1. monoclinic Li-Cu compound Li7Cu (C2/m, monoclinic): PET-OMat-S (machine-learned potential) Hill shear modulus 6.86 GPa, E_VRH 18.12 GPa, Voigt-Reuss-Hill Poisson ratio ν_VRH 0.320, isotropic aggregate VP 4.434 km/s, transverse acoustic velocity vT in polycrystalline form 2.281 km/s, θD^el 292.1 K
2. NiAs-type PtSn (P6_3/mmc, hexagonal): MACE-MPA-0 (machine-learned potential) Hill shear modulus 38.09 GPa, E_VRH 103.6 GPa, c11 156.6 GPa, c12 110.5 GPa, c13 81.61 GPa, c33 255.5 GPa
3. tetragonal Ba-Rh-Pb compound BaRhPb3 (I4mm, tetragonal): PET-OMat-S (machine-learned potential) Hill shear modulus 18.56 GPa, E_VRH 49.54 GPa, c11 82.97 GPa, c12 27.94 GPa, c13 39.80 GPa, c33 68.73 GPa
4. rhombohedral MgH12TeO9 (R3, rhombohedral): MACE-MPA-0 (machine-learned potential) Hill shear modulus 15.61 GPa, E_VRH 39.42 GPa, c11 73.77 GPa, c12 34.00 GPa, c13 10.33 GPa, c33 29.15 GPa
5. hexagonal Mo-Pd compound MoPd5 (P-62m, hexagonal): EAM (force field) Hill shear modulus 37.79 GPa, E_VRH 105.3 GPa, c11 218.7 GPa, c12 148.5 GPa, c13 115.6 GPa, c33 279.1 GPa
6. 1T-ZrSe2 (P-3m1), at 0.5 GPa: LDA Hill shear modulus 29.37 GPa, E_VRH 71.44 GPa, c11 115.9 GPa, c12 24.19 GPa, c13 13.17 GPa, c33 63.46 GPa
7. TiAgCuAl (F-43m): PET-OMat-S (machine-learned potential) Hill shear modulus 34.97 GPa, E_VRH 95.74 GPa, c11 136.3 GPa, c12 114.1 GPa, c44 71.63 GPa, Voigt-Reuss-Hill Poisson ratio ν_VRH 0.369
8. rhombohedral Fe-Co-Pd compound FeCoPd5 (R3m, rhombohedral): PET-OMat-S (machine-learned potential) Hill shear modulus 60.78 GPa, E_VRH 161.4 GPa, c11 250.6 GPa, c12 118.3 GPa, c13 95.74 GPa, c33 283.9 GPa
9. Sn5S4Se (I4/m): PBEsol Hill shear modulus 31.36 GPa, E_VRH 80.07 GPa, c11 131.4 GPa, c12 32.51 GPa, c13 14.45 GPa, c33 151.6 GPa
10. monoclinic barium ruthenium oxide BaRuO3 (P2_1/m, monoclinic), cell parameters taken from SrRuO3: PBEsol Hill shear modulus 73.00 GPa, E_VRH 194.9 GPa, Voigt-Reuss-Hill Poisson ratio ν_VRH 0.335, isotropic aggregate VP 6.166 km/s, transverse acoustic velocity vT in polycrystalline form 3.073 km/s
11. orthorhombic Ti-Au compound Ti2Au3 (Cmcm, orthorhombic): EAM (force field) Hill shear modulus 26.83 GPa, E_VRH 75.41 GPa, Voigt-Reuss-Hill Poisson ratio ν_VRH 0.405, isotropic aggregate VP 3.627 km/s, transverse acoustic velocity vT in polycrystalline form 1.447 km/s, θD^el 186.9 K
12. Ag4Ni4Bi (I4/mmm): PET-OMat-S (machine-learned potential) Hill shear modulus 30.71 GPa, E_VRH 84.07 GPa, c11 150.2 GPa, c12 69.62 GPa, c13 92.31 GPa, c33 156.3 GPa
13. cubic V12Sn2SiGe (Fm-3, cubic): PET-OMat-S (machine-learned potential) Hill shear modulus 47.21 GPa, E_VRH 128.4 GPa, c11 217.5 GPa, c12 119.8 GPa, c44 46.15 GPa, Voigt-Reuss-Hill Poisson ratio ν_VRH 0.360
14. rhombohedral Ru-Co-Cu-Al compound RuCo2CuAl4 (R-3m, rhombohedral): MACE-MPA-0 (machine-learned potential) Hill shear modulus 76.85 GPa, E_VRH 200.5 GPa, c11 295.8 GPa, c12 121.0 GPa, c13 92.81 GPa, c33 331.4 GPa
15. trigonal hafnium tantalum niobium nitride Hf3Ta2NbN6 (P3m1, trigonal): SevenNet-l3i5 (machine-learned potential) Hill shear modulus 130.3 GPa, E_VRH 339.6 GPa, c11 460.0 GPa, c12 192.9 GPa, c13 197.1 GPa, c33 501.0 GPa
16. tetragonal CePtPO (P4/nmm, tetragonal): SevenNet-0 (machine-learned potential) Hill shear modulus 35.61 GPa, E_VRH 96.70 GPa, c11 159.1 GPa, c12 89.39 GPa, c13 94.87 GPa, c33 144.7 GPa